Computed values

Compound	Space group	System	Functional	Result
Ru2GaP	#4	(100) slab, 14.1 Å slab	PBEsol	average nearest-neighbor distance 2.327 angstrom; slab thickness d between the centres of the outermost atoms 13.31 angstrom; minimum distance between any two atoms 2.230 angstrom
Ni	Fm-3m	(110) surface, 11.0 Å film	PBEsol	average nearest-neighbor distance 2.397 angstrom; slab thickness d between the centres of the outermost atoms 9.623 angstrom; minimum distance between any two atoms 2.365 angstrom
NaNO2	#44	(100) slab, 8.9 Å slab	PBEsol	average nearest-neighbor distance 1.546 angstrom; slab thickness d between the centres of the outermost atoms 7.198 angstrom; minimum distance between any two atoms 1.258 angstrom
CdCrTe2	#160	(010) slab, 4.5 Å slab	PBEsol	average nearest-neighbor distance 2.675 angstrom; slab thickness d between the centres of the outermost atoms 2.528 angstrom; minimum distance between any two atoms 2.618 angstrom
TiGe2	#71	(010) slab, 5.3 Å slab	PBEsol	average nearest-neighbor distance 2.675 angstrom; slab thickness d between the centres of the outermost atoms 3.652 angstrom; minimum distance between any two atoms 2.654 angstrom
chalcopyrite CuInSe2	-	(110) slab, 6.1 Å slab	PBEsol	average nearest-neighbor distance 2.399 angstrom; slab thickness d between the centres of the outermost atoms 4.486 angstrom; minimum distance between any two atoms 2.320 angstrom
In2GaAl3P3As3	#8	(010) slab, 12.1 Å slab	r²SCAN	average nearest-neighbor distance 2.400 angstrom; slab thickness d between the centres of the outermost atoms 10.57 angstrom; minimum distance between any two atoms 2.312 angstrom
cinnabar-type HgTe	-	(10-10) slab, 14.3 Å slab	PBEsol	average nearest-neighbor distance 2.741 angstrom; slab thickness d between the centres of the outermost atoms 12.32 angstrom; minimum distance between any two atoms 2.717 angstrom
L12-ordered Au3Cu	-	(111) slab, 9.2 Å slab	PBEsol	average nearest-neighbor distance 2.748 angstrom; slab thickness d between the centres of the outermost atoms 6.929 angstrom; minimum distance between any two atoms 2.717 angstrom
InTe-I	-	(100) slab, 12.9 Å slab	PBE	average nearest-neighbor distance 3.020 angstrom; slab thickness d between the centres of the outermost atoms 11.69 angstrom; minimum distance between any two atoms 2.825 angstrom
wurtzite CdTe	#186	(10-10) slab, 8.1 Å slab	PBE	average nearest-neighbor distance 2.792 angstrom; slab thickness d between the centres of the outermost atoms 5.954 angstrom; minimum distance between any two atoms 2.745 angstrom
Sn2SeSTe2	-	2D sheet	PBE	average nearest-neighbor distance 2.750 angstrom; thickness t measured between outermost atomic centres 3.646 angstrom; a 7.857 angstrom; lattice constant b 7.906 angstrom; average distance d_avg from Se to the 3 nearest atoms 2.749 angstrom; average distance d_avg from S to the 3 nearest atoms 2.632 angstrom
FeSi-type CoSi	-	(001) slab, 6.7 Å slab	PBE	average nearest-neighbor distance 2.304 angstrom; slab thickness d between the centres of the outermost atoms 5.124 angstrom; minimum distance between any two atoms 2.285 angstrom
SrAuSi3	I4mm	(100) surface, 6.7 Å film	PBE	average nearest-neighbor distance 2.654 angstrom; slab thickness d between the centres of the outermost atoms 4.627 angstrom; minimum distance between any two atoms 2.483 angstrom
Mg2AsCl	#160	(11-20) slab, 8.7 Å slab	PBEsol	average nearest-neighbor distance 2.474 angstrom; slab thickness d between the centres of the outermost atoms 7.515 angstrom; minimum distance between any two atoms 2.377 angstrom
WC-type TaN	-	(11-20) slab, 10.2 Å slab	PBEsol	average nearest-neighbor distance 2.156 angstrom; slab thickness d between the centres of the outermost atoms 8.603 angstrom; minimum distance between any two atoms 2.050 angstrom
Mo2ReS6	Cm	sheet, 1 layer	PBE+D3(BJ)	average nearest-neighbor distance 2.383 angstrom; thickness t measured between outermost atomic centres 3.172 angstrom; a 3.141 angstrom; lattice constant b 16.58 angstrom
NbNO	I41md	(110) surface, 5.6 Å film	PBE	average nearest-neighbor distance 1.886 angstrom; slab thickness d between the centres of the outermost atoms 4.812 angstrom; minimum distance between any two atoms 1.847 angstrom
wurtzite ZnS	-	(11-20) slab, 3.8 Å slab	PBEsol	average nearest-neighbor distance 2.238 angstrom; slab thickness d between the centres of the outermost atoms 2.179 angstrom; minimum distance between any two atoms 2.238 angstrom
Ni2AuSn	#63	(001) slab, 8.6 Å slab	PBEsol	average nearest-neighbor distance 2.578 angstrom; slab thickness d between the centres of the outermost atoms 6.919 angstrom; minimum distance between any two atoms 2.513 angstrom
TaVO5	#11	(010) slab, 7.4 Å slab	r²SCAN	average nearest-neighbor distance 1.770 angstrom; slab thickness d between the centres of the outermost atoms 6.278 angstrom; minimum distance between any two atoms 1.609 angstrom
ZnSiSb2	#160	(11-20) slab, 10.7 Å slab	PBEsol	average nearest-neighbor distance 2.551 angstrom; slab thickness d between the centres of the outermost atoms 9.521 angstrom; minimum distance between any two atoms 2.482 angstrom
PdNi2	#71	(010) slab, 3.5 Å slab	PBEsol	average nearest-neighbor distance 2.415 angstrom; slab thickness d between the centres of the outermost atoms 2.015 angstrom; minimum distance between any two atoms 2.370 angstrom
CSi7	#156	(11-20) slab, 5.4 Å slab	PBEsol	average nearest-neighbor distance 2.166 angstrom; slab thickness d between the centres of the outermost atoms 4.481 angstrom; minimum distance between any two atoms 1.662 angstrom